Computed values

According to BLYP, a neutral interstitial O atom in Hf2Zr2C3N (#166) (vs. pure elements, 32 atoms/cell) (remark: doubtful: it includes the strain energy of another functional's geometry) has a formation energy of 1.62 eV.
At the DFT-PBEsol level, a neutral Si-on-W antisite defect in NbW2Si6 (#21) (vs. pure elements, 36 atoms/cell) shows a formation energy of 4.04 eV.
At the DFT-PBEsol level, a neutral In interstitial in zincblende InP (phosphorus-rich, 32 atoms/cell) shows a formation energy of 3.94 eV.
At the DFT (LDA) level, a neutral vacancy on the Ta sublattice in TaSTe (#119) (vs. pure elements, 24 atoms/cell) (remark: doubtful: it includes the strain energy of another functional's geometry) shows a formation energy of 2.76 eV.
At the DFT-PBEsol level, a neutral vacancy on the C sublattice in CaCN2 (#12) (32-atom supercell at -0.5% equibiaxial strain parallel to (0001), pure elements as reservoirs) shows a formation energy of 3.40 eV.
According to DFT-PBE, a neutral vacancy on the Hf sublattice in Hf2CN (#166) (vs. pure elements, 28 atoms/cell) (remark: doubtful: it includes the strain energy of another functional's geometry) has a formation energy of 5.07 eV.
At the DFT-PBEsol level, a neutral vacancy on the O sublattice (site 1 of 2) in anhydrite (CaSO4) (#63) (vs. pure elements, 48 atoms/cell) shows a formation energy of 3.09 eV.
At the PET-OMAD-S (machine-learned potential) level, a neutral vacancy on the Ge sublattice (9-fold site) in Ta5Ge3 (#69) (tantalum-rich, 32 atoms/cell) shows a formation energy of 1.02 eV.
According to DFT (LDA), a neutral vacancy on the Si sublattice (site 5 of 5) in SnCSi14 (#111) (vs. pure elements, 32 atoms/cell) (remark: doubtful: it includes the strain energy of another functional's geometry) has a formation energy of 2.17 eV.
At the MACE-MPA-0 (machine-learned potential) level, a neutral Si-on-Ge antisite defect in Co4GeSi3 (#146) (vs. pure elements, 32 atoms/cell) shows a formation energy of -0.89 eV.
At the DFT-PBE level, a neutral vacancy on the Mo sublattice (site 2 of 2) in MgP2Mo2O10 (#1) (vs. pure elements, 30 atoms/cell) shows a formation energy of 0.83 eV.
According to DFT-PBE, a neutral vacancy on the As sublattice in Ga2Al2P3As (#38) (vs. pure elements, 32 atoms/cell) (remark: doubtful: it includes the strain energy of another functional's geometry) has a formation energy of 2.95 eV.
At the DFT-PBEsol level, a neutral As interstitial in YCuAs2 (#129) (vs. pure elements, 32 atoms/cell) shows a formation energy of 3.19 eV.
At the DFT-PBE level, a neutral Al-on-Mg antisite defect in MgAl2 (#139) (magnesium-rich, 27 atoms/cell) shows a formation energy of -0.05 eV.
At the r2SCAN+rVV10 level, a neutral S-on-Cu antisite defect in Cu2SO4 (#70) (vs. pure elements, 28 atoms/cell) shows a formation energy of 1.00 eV.
According to r2SCAN+D3(BJ), a neutral vacancy on the S sublattice (site 3 of 5) in a sheet of W2MoS5Se (vs. pure elements, 27 atoms/cell) has a formation energy of 3.24 eV.
According to DFT-PBE, a neutral As vacancy (site 4 of 6) in GaAl5As6 (Cm) (36-atom cell, from the pure elements) (remark: doubtful) has a formation energy of 3.33 eV.
According to PET-OMAD-S (machine-learned potential), a neutral vacancy on the S sublattice in NbMoSSe3 (#156) (vs. pure elements, 24 atoms/cell) (remark: doubtful: it includes the strain energy of another functional's geometry) has a formation energy of 2.98 eV.
According to SevenNet-0+D3(BJ) (machine-learned potential), a neutral interstitial O atom in In2CS (#160) (vs. pure elements, 28 atoms/cell) has a formation energy of -1.82 eV.
According to PBE+D3(BJ), a neutral vacancy on the Se sublattice (3-fold site) in Sc2Se2Te (#160) (35-atom supercell at -1% equibiaxial strain parallel to (0001), pure elements as reservoirs) (remark: doubtful) has a formation energy of 3.51 eV.
According to DFT-PBE, a neutral vacancy on the Ti sublattice (6-fold site) in Ti4BNS2 (#164) (vs. pure elements, 32 atoms/cell) (remark: doubtful: it includes the strain energy of another functional's geometry) has a formation energy of 5.25 eV.
According to DFT (LDA), a neutral Ga-on-Cd antisite defect in defect chalcopyrite CdGa2Se4 (35-atom supercell at +3% equibiaxial strain parallel to (001), pure elements as reservoirs) (remark: doubtful: it includes the strain energy of another functional's geometry) has a formation energy of 0.91 eV.
According to MACE-MPA-0 (machine-learned potential), a neutral vacancy on the Ag sublattice (next to 6 Ag and 3 Se) in KAg3Se2 (#12) (vs. pure elements, 36 atoms/cell) has a formation energy of 0.28 eV.
At the MACE-MPA-0 (machine-learned potential) level, a neutral N vacancy (site 1 of 3) in ZrTiNbN3 (Imm2) (30-atom cell, from the pure elements) shows a formation energy of 1.97 eV.